First-principles data

Crystal & Symmetry & Theory & Remark & Mean electron effective mass [electron masses] \\
\hline
tetragonal InLi2BS4 & I-4, #82 & DFT-LDA & - & 0.38 \\
tetragonal ordered Cd0.6Zn0.4Te & I-4m2, #119 & DFT (PBEsol) & - & 0.07 \\
tetragonal BiLi3S4 & I-42m, #121 & DFT (r2SCAN) & - & 0.77 \\
monoclinic ZrHfCa2N4 & P2/m, #10 & DFT-LDA & doubtful: the gap is so narrow that the bands may be inverted & 0.22 \\
BeZn4Se5 & I-4m2 & DFT (r2SCAN) & - & 0.15 \\
triclinic Cd5STe3Se & P1, #1 & BEEF-vdW & - & 0.06 \\
BaGe2I6 & R-3m & rVV10 & - & 0.32 \\
RbNa2YCl6 & R3 & TASK & doubtful & 6.59 \\
rhombohedral Al3InAsSb3 & R3m, #160 & r2SCAN+rVV10 & - & 0.09 \\
monoclinic scandium orthovanadate & C2/m, #12 & DFT (r2SCAN) & doubtful & 1.78 \\
monoclinic PbB2SO2F2 & Cm, #8 & r2SCAN+rVV10 & - & 0.51 \\
Ca4GeTe5 & I4 & AM05 & doubtful & 0.39 \\
tetragonal lanthanum fluoroselenide & - & DFT (PBEsol) & - & 0.43 \\
monoclinic PdTlKCl3Br & Pm, #6 & r2SCAN+SOC & - & 0.96 \\
triclinic SnAgI3 & P1, #1 & TASK & doubtful & 0.26 \\
orthorhombic Zn2Cd3Se2S2Te & Imm2, #44 & DFT (PBEsol) & - & 0.08 \\